Calculated properties

According to HISS, a Ga-site vacancy with 3 H atoms added, near the interface of Al$_2$SiO$_5$ on (0001) GaN (3.5 Å into the GaN from interface 1, the Ga face, (0001), of GaN against Al2SiO5) (remark: one site in one model; shallow levels aren't counted; includes a wider rearrangement of the stack; its depth differs with its charge) has a stable defect charge at E$_F$ − E$_V$ = 0, with E$_V$ that of GaN of 6 e and a q(E$_F$ = E$_{CBM}$), GaN of 0.00 e. According to HISS, O on C's site with added H near the interface of SiO2 on the polar faces of 4H-SiC (4.2 Å into the 4H-SiC from interface 1, the Si face, (0001), of 4H-SiC against SiO2) (remark: one site in one model; a metastable level in HSE06; the same calculation in HSE06 missed its lab check) has an E$_t$ − E$_v$ (+3/+2), 4H-SiC of 1.67 eV.